1. the aqueous oxidation of the Ge-H bond of GeH(GeH3)2-H (a cluster model of germanium) by HO2⁻, 4 further explicit waters, etchant at 1 mol/L, one-step oxidation: ωB97M-V/SMD//B3LYP-D4 (remark: this method missed its lab check; probably too high, as this functional overestimates saddles with a long O-O bond) electronic energy of the transition state relative to the separated reactants (Ge-O forms, H-O forms, Ge-H breaks and O-O breaks) 86.5 kJ/mol